At the rev-vdW-DF2 level, the reaction ring-C6* → chain-C6* on Ru/Si-terminated CsCl-type RuSi(110) (chain-C6: a chain of bare carbon atoms, ring-C6: a ring of bare carbon atoms) (remark: this method missed its lab check; the surface itself rearranges) shows an intrinsic activation energy of the surface step, from the adsorbed reactant of 1.55 eV.
According to optB88-vdW//rev-vdW-DF2, the reaction SiH2I2* → SiH2I* + I* on Si-terminated NbSi2(10-12) (remark: the same calculation in rev-vdW-DF2 missed its lab check; an adsorbate has partly split; it probably has a faster way to split) has an intrinsic activation energy of the surface step, from the adsorbed reactant of 0.02 eV.
At the rev-vdW-DF2 level, HCO* → CH* + O* on Mo(110) (remark: this method missed its lab check) shows an intrinsic activation energy of the surface step, from the adsorbed reactant of 0.30 eV.
According to rev-vdW-DF2, Al–Cl scission in adsorbed Al(N(CH₃)₂)3Cl yielding surface-bound Al(N(CH₃)₂)3 and Cl fragments on Al/Ni-terminated NiAl(110) (remark: this method missed its lab check) has an intrinsic activation energy of the surface step, from the adsorbed reactant of 0.65 eV.
According to optB88-vdW//rev-vdW-DF2, splitting of Co(CO)₂* into Co(CO)* + CO* on the mixed aluminum/cobalt-terminated CoAl(110) surface (remark: the same calculation in rev-vdW-DF2 missed its lab check) has an intrinsic activation energy of the surface step, from the adsorbed reactant of 0.56 eV.
At the rev-vdW-DF2 level, the elementary step CCCC* → CCC* + C* on the Si termination of MnP-type RhSi(011) in the b < a < c cell setting (remark: this method missed its lab check) shows an intrinsic activation energy of the surface step, from the adsorbed reactant of 2.09 eV.
According to RPBE//rev-vdW-DF2, decomposition of adsorbed RhCl(CO)$_2$ to adsorbed RhCl(CO) and adsorbed CO on the Rh(111) surface has an intrinsic activation energy of the surface step, from the adsorbed reactant of 0.26 eV and a transition-state energy relative to the gas-phase reactant of -1.66 eV.
At the RPBE//rev-vdW-DF2 level, CH₃CCH* → CH₃CC* + H* on Ru(0001) shows an intrinsic activation energy of the surface step, from the adsorbed reactant of 0.66 eV and a transition-state energy relative to the gas-phase reactant of -1.45 eV.